Calculations on HfCr2TiN2 in Pm with GGA-PBEsol yield a magnetic moment per atom of 0.16 μB per atom.
With HSE06+D3(BJ), we obtain for C4H8I4Sn in P-421c, No. 114 (at a pressure of 4.5 GPa) a calculated VBM–CBM gap of 3.90 eV.